formula & symmetry & method & result \\
\hline
RbTc3Br10 & C2/m & r2SCAN+rVV10 & rubidium 4p occupation number per atom 6.0; centroid of the occupied Rb 4p PDOS (E_VBM = 0) -9.64 eV; technetium 4d occupation number per atom 5.6; centroid of the occupied Tc 4d PDOS (E_VBM = 0) -3.01 eV; bromine 4p occupation number per atom 5.3; centroid of the occupied Br 4p PDOS (E_VBM = 0) -2.44 eV \\
Hf3Pd12Bi & P4/mmm, tetragonal & DFT-r2SCAN & bismuth 6p occupation number per atom 3.1; normalized first moment of the occupied Bi 6p projected density of states about EF -4.37 eV \\
La2ZnNiO6 & R-3, rhombohedral & r2SCAN+U & lanthanum 5d occupation number per atom 1.1; centroid of the occupied La 5d PDOS (E_VBM = 0) -2.56 eV; lanthanum 4f occupation number per atom 0.2; centroid of the occupied La 4f PDOS (E_VBM = 0) -1.71 eV; zinc 3d occupation number per atom 9.9; centroid of the occupied Zn 3d PDOS (E_VBM = 0) -4.91 eV \\
Pd2Pt5Bi & Pbam, orthorhombic & DFT-r2SCAN & palladium 4d occupation number per atom 9.3; normalized first moment of the occupied Pd 4d projected density of states about EF -2.79 eV; platinum 5d occupation number per atom 9.0; normalized first moment of the occupied Pt 5d projected density of states about EF -3.00 eV; bismuth 6s occupation number per atom 1.7; normalized first moment of the occupied Bi 6s projected density of states about EF -11.56 eV \\
PuIBr & C2/m & r2SCAN+rVV10 & plutonium 6d occupation number per atom 1.9; plutonium 5f occupation number per atom 5.6; normalized first moment of the occupied Pu 5f projected density of states about EF -1.04 eV; iodine 5p occupation number per atom 5.0; normalized first moment of the occupied I 5p projected density of states about EF -4.19 eV; bromine 4p occupation number per atom 5.2 \\
Cs3NaMo2S8 & P-3m1 & r2SCAN+rVV10 & cesium 5p occupation number per atom 6.0; centroid of the occupied Cs 5p PDOS (E_VBM = 0) -7.17 eV; molybdenum 4d occupation number per atom 4.9; sulfur 3p occupation number per atom 4.6; centroid of the occupied S 3p PDOS (E_VBM = 0) -1.66 eV \\
KAsOF4 & P21/c & DFT-r2SCAN & potassium 3p occupation number per atom 6.0; centroid of the occupied K 3p PDOS (E_VBM = 0) -10.04 eV; arsenic 4s occupation number per atom 0.6; centroid of the occupied As 4s PDOS (E_VBM = 0) -9.40 eV; arsenic 4p occupation number per atom 1.0; centroid of the occupied As 4p PDOS (E_VBM = 0) -5.45 eV \\
Pd5Te6 & C2/m, monoclinic & DFT-r2SCAN & palladium 4d occupation number per atom 9.2; normalized first moment of the occupied Pd 4d projected density of states about EF -3.16 eV; tellurium 5s occupation number per atom 1.8; normalized first moment of the occupied Te 5s projected density of states about EF -11.64 eV; tellurium 5p occupation number per atom 4.1; normalized first moment of the occupied Te 5p projected density of states about EF -3.39 eV \\
V3Ni4Ga2 & P-3m1, trigonal & DFT-r2SCAN & gallium 4p occupation number per atom 2.8; normalized first moment of the occupied Ga 4p projected density of states about EF -3.91 eV \\
SrTiSi2O7 & C2 & DFT-r2SCAN & titanium 3d occupation number per atom 1.9; centroid of the occupied Ti 3d PDOS (E_VBM = 0) -3.35 eV; silicon 3p occupation number per atom 0.9; centroid of the occupied Si 3p PDOS (E_VBM = 0) -4.20 eV; oxygen 2p occupation number per atom 5.1; centroid of the occupied O 2p PDOS (E_VBM = 0) -2.55 eV \\
LaRh2GeSb & P4/nmm, tetragonal & DFT-r2SCAN & germanium 4s occupation number per atom 1.3; normalized first moment of the occupied Ge 4s projected density of states about EF -8.94 eV; germanium 4p occupation number per atom 2.7; normalized first moment of the occupied Ge 4p projected density of states about EF -3.14 eV; antimony 5s occupation number per atom 1.5; normalized first moment of the occupied Sb 5s projected density of states about EF -10.24 eV \\
C6H8BrNO & P21/c & r2SCAN+rVV10 & carbon 2p occupation number per atom 2.8; centroid of the occupied C 2p PDOS (E_VBM = 0) -4.81 eV; hydrogen 1s occupation number per atom 0.6; centroid of the occupied H 1s PDOS (E_VBM = 0) -6.62 eV; oxygen 2p occupation number per atom 4.7; centroid of the occupied O 2p PDOS (E_VBM = 0) -5.12 eV \\
Ti4GeSi7 & I212121, orthorhombic & DFT-r2SCAN & silicon 3p occupation number per atom 2.8; normalized first moment of the occupied Si 3p projected density of states about EF -3.99 eV \\
Ti2CSe & P63/mmc, hexagonal & DFT-r2SCAN & titanium 3d occupation number per atom 2.9; normalized first moment of the occupied Ti 3d projected density of states about EF -2.97 eV; carbon 2p occupation number per atom 3.4; normalized first moment of the occupied C 2p projected density of states about EF -3.59 eV; selenium 4p occupation number per atom 4.6; normalized first moment of the occupied Se 4p projected density of states about EF -4.70 eV \\
La3PdAg & P-1, triclinic & DFT-r2SCAN & silver 4d occupation number per atom 9.7; normalized first moment of the occupied Ag 4d projected density of states about EF -4.95 eV \\
Cu2ZrTe2Se & C2/m, monoclinic & DFT-r2SCAN & tellurium 5p occupation number per atom 4.5; normalized first moment of the occupied Te 5p projected density of states about EF -3.36 eV; selenium 4p occupation number per atom 4.6; normalized first moment of the occupied Se 4p projected density of states about EF -3.56 eV \\
La2YPdPt2Sn3 & Amm2, orthorhombic & DFT-r2SCAN & lanthanum 5d occupation number per atom 2.2; normalized first moment of the occupied La 5d projected density of states about EF -2.78 eV; lanthanum 4f occupation number per atom 0.2; normalized first moment of the occupied La 4f projected density of states about EF -2.20 eV; yttrium 4d occupation number per atom 1.9; normalized first moment of the occupied Y 4d projected density of states about EF -2.80 eV \\
TmNiIn & P-62m, hexagonal & DFT-r2SCAN & thulium 5d occupation number per atom 2.2; normalized first moment of the occupied Tm 5d projected density of states about EF -2.20 eV; nickel 3d occupation number per atom 8.9; normalized first moment of the occupied Ni 3d projected density of states about EF -1.67 eV; indium 5s occupation number per atom 1.1; normalized first moment of the occupied In 5s projected density of states about EF -6.01 eV \\
BaCa2Ge2 & P21/m, monoclinic & DFT-r2SCAN & barium 5p occupation number per atom 6.0; normalized first moment of the occupied Ba 5p projected density of states about EF -13.90 eV; germanium 4s occupation number per atom 1.7; normalized first moment of the occupied Ge 4s projected density of states about EF -7.52 eV; germanium 4p occupation number per atom 4.0; normalized first moment of the occupied Ge 4p projected density of states about EF -1.26 eV \\
Nb2ZnIn & I4/mmm, tetragonal & DFT-r2SCAN & niobium 4d occupation number per atom 4.4; normalized first moment of the occupied Nb 4d projected density of states about EF -2.03 eV; zinc 3d occupation number per atom 9.9; normalized first moment of the occupied Zn 3d projected density of states about EF -7.50 eV; indium 5s occupation number per atom 1.1; normalized first moment of the occupied In 5s projected density of states about EF -6.73 eV \\
RbLuO2 & P63/mmc & DFT-r2SCAN & rubidium 4p occupation number per atom 5.9; centroid of the occupied Rb 4p PDOS (E_VBM = 0) -10.37 eV; lutetium 5d occupation number per atom 1.3; centroid of the occupied Lu 5d PDOS (E_VBM = 0) -2.15 eV; lutetium 4f occupation number per atom 14; centroid of the occupied Lu 4f PDOS (E_VBM = 0) -1.73 eV \\
Y5Ag3 & P4/mmm, tetragonal & DFT-r2SCAN & yttrium 4d occupation number per atom 2.1; normalized first moment of the occupied Y 4d projected density of states about EF -1.37 eV; silver 4d occupation number per atom 9.7; normalized first moment of the occupied Ag 4d projected density of states about EF -5.20 eV \\
La4NiPt3 & Pmm2, orthorhombic & DFT-r2SCAN & platinum 5d occupation number per atom 8.9; normalized first moment of the occupied Pt 5d projected density of states about EF -3.48 eV \\
La3Rh2In3 & C2/m & DFT-r2SCAN & indium 5s occupation number per atom 1.2; normalized first moment of the occupied In 5s projected density of states about EF -5.65 eV; indium 5p occupation number per atom 2.0; normalized first moment of the occupied In 5p projected density of states about EF -1.97 eV \\
Nb4GaAl & P4/mcc, tetragonal & DFT-r2SCAN & niobium 4d occupation number per atom 4.2; normalized first moment of the occupied Nb 4d projected density of states about EF -1.88 eV; gallium 4s occupation number per atom 1.0; normalized first moment of the occupied Ga 4s projected density of states about EF -7.19 eV; gallium 4p occupation number per atom 2.3; normalized first moment of the occupied Ga 4p projected density of states about EF -2.92 eV \\
Hf3Pt3Zn2 & P63/mcm & DFT-r2SCAN & hafnium 5d occupation number per atom 3.0; normalized first moment of the occupied Hf 5d projected density of states about EF -2.74 eV; platinum 5d occupation number per atom 8.9; normalized first moment of the occupied Pt 5d projected density of states about EF -4.08 eV; zinc 3d occupation number per atom 10; normalized first moment of the occupied Zn 3d projected density of states about EF -7.42 eV \\
Rb2GeSe3 & C2/m, monoclinic & r2SCAN+rVV10 & rubidium 4p occupation number per atom 6.0; centroid of the occupied Rb 4p PDOS (E_VBM = 0) -10.27 eV; germanium 4s occupation number per atom 1.3; centroid of the occupied Ge 4s PDOS (E_VBM = 0) -9.15 eV; germanium 4p occupation number per atom 2.3; selenium 4p occupation number per atom 4.8 \\
C18H12Br5Fe2N6S6 & R3, rhombohedral & r2SCAN+rVV10 & hydrogen 1s occupation number per atom 0.7; centroid of the occupied H 1s PDOS (E_VBM = 0) -7.86 eV; sulfur 3p occupation number per atom 3.7; centroid of the occupied S 3p PDOS (E_VBM = 0) -4.72 eV; bromine 4p occupation number per atom 5.6; centroid of the occupied Br 4p PDOS (E_VBM = 0) -2.19 eV \\
Nb2Ir2GeSi & Pm & DFT-r2SCAN & germanium 4p occupation number per atom 3.0; centroid of the occupied Ge 4p PDOS (E_VBM = 0) -3.07 eV; silicon 3p occupation number per atom 3.0; centroid of the occupied Si 3p PDOS (E_VBM = 0) -3.08 eV \\
TlCuO & I-4m2 & DFT-r2SCAN & oxygen 2p occupation number per atom 5.0; centroid of the occupied O 2p PDOS (E_VBM = 0) -3.86 eV \\
C18H12Cl3OP & P-1 & r2SCAN+rVV10 & oxygen 2p occupation number per atom 5.0; centroid of the occupied O 2p PDOS (E_VBM = 0) -2.02 eV; chlorine 3p occupation number per atom 5.1; centroid of the occupied Cl 3p PDOS (E_VBM = 0) -2.85 eV \\
LaY5Ag6 & Cmmm, orthorhombic & DFT-r2SCAN & lanthanum 5d occupation number per atom 2.5; normalized first moment of the occupied La 5d projected density of states about EF -1.84 eV; lanthanum 4f occupation number per atom 0.2; normalized first moment of the occupied La 4f projected density of states about EF -1.65 eV; yttrium 4d occupation number per atom 2.1; normalized first moment of the occupied Y 4d projected density of states about EF -1.87 eV \\